DFT results

## a free-standing (010) film of 6 cation layers cut from monoclinic (P21/c) HfO2, with 1 HCl taken up on each face per 26 Å² cell
r²SCAN+rVV10 results
remark: not checked against measurements
specific surface energy (mean of both faces, relative to the crystal and free HCl at 0 K): 0.97 J m⁻²
energy with respect to the bulk monoclinic (P21/c) phase and isolated HCl at 0 K: 267.0 meV per cation
ΔE_ads per HCl vs. the bare slab (exothermic if negative): -1.351 eV

## freestanding (100)-oriented antipolar Pbca Hf₀.₅Zr₀.₅O₂ thin film with a thickness of 6 cation layers, Miller indices referred to a 10.0 × 5.2 × 5.1 Å cell, alternating Hf and Zr planes, 2 O replaced by NH per 27 Å² cell on each surface
r²SCAN+rVV10 results
remark: not checked against measurements
specific surface energy (mean of both faces, relative to the crystal and free NH3 and H2O at 0 K): 3.33 J m⁻²
formation energy relative to bulk monoclinic P21/c and gas-phase NH₃ and H₂O at 0 K: 939.9 meV per cation
bulk energy of the parent phase with respect to monoclinic P21/c bulk: 21.6 meV per cation
energy per O-to-NH exchange on the clean film by reaction with NH₃ and loss of H₂O (products minus reactants): 0.906 eV

## a free-standing (011) film of 3 cation layers cut from monoclinic (P21/c) ZrO2, bare
PBEsol on r²SCAN+rVV10 geometries results
remark: not checked against measurements
specific surface energy (mean of both faces): 1.58 J m⁻²
excess energy over the monoclinic bulk crystal (space group P21/c): 1248.7 meV per cation
unsigned vacuum potential jump ΔV_vac between opposite faces: 0.60 eV